Computed values

MoReSe₄ in No. 8
functional: rSCAN
density of states within about 0.2 eV of the Fermi level: 0.399 states/eV per atom

TaWO₄ in No. 65
functional: DFT-PBE
density of states within about 0.2 eV of the Fermi level: 0.432 states/eV per atom

WTiO₄(0 0 1) surface in No. 13, 7.3 Å film
functional: DFT-PBE
density of states within about 0.2 eV of the Fermi level: 0.409 states/eV per atom

W₂MoSi₆(1 0 0) surface in No. 69, 9.1 Å film
functional: DFT-PBE
density of states within about 0.2 eV of the Fermi level: 0.513 states/eV per atom